| crystal | space group | system | functional | defect formation enthalpy ΔHf [eV] |
|---|---|---|---|---|
| BiGd3O3 | C2/m, no. 12 | V_O⁰ center, O-rich | r²SCAN | 6.53 |
| ordered Mg0.75Cd0.25Te | P-43m, no. 215 | V_Cd⁰ center, Cd-rich | r2SCAN+rVV10 | 3.47 |
| CsGaP | Immm, no. 71 | V_Ga⁰ center, Ga-rich | r²SCAN | 1.99 |
| CaPdCd | Pnma | neutral Ca vacancy, Ca-rich | r²SCAN | 2.66 |
| ordered CuGaSe1.5S0.5 | C2, no. 5 | V_Ga⁰ center, Ga-rich | r2SCAN+rVV10 | 2.49 |
| LiMoS2 | P-1, no. 2 | V_Mo⁰ center, Mo-rich | r2SCAN+rVV10 | 2.66 |
| AlNV2 | P6_3/mmc, no. 194 | v_Al⁰ center, Al-rich | r²SCAN | 2.70 |
| Hg2NiTeO6 | R-3 | neutral O vacancy, O-rich | r²SCAN | 2.45 |